DFT results

RPBE on rescaled r²SCAN geometries gives fluorine trapped by the zirconium vacancy in ZrC in Fm-3m, no. 225 (remark: not checked against measurements; the lone vacancy reconstructs, with host C displaced off the lattice sites) a log10 of the vacancies per host atom needed to trap half of the F (100 °C) of -55.5, a log10 of the vacancies per host atom needed to trap half of the F (400 °C) of -30.4 and a log10 of the vacancies per host atom needed to trap half of the F (800 °C) of -18.8.